Simulation summary

compound, symmetry, theory, distance to the next valence band [eV]
CsS3, P-1, r2SCAN+rVV10, 0.00
CaSiP2, C2/c, r²SCAN, 0.00
Ag5NaF6, C2/m, r²SCAN, 0.03
ZnIrKH6, P312, r²SCAN, 0.00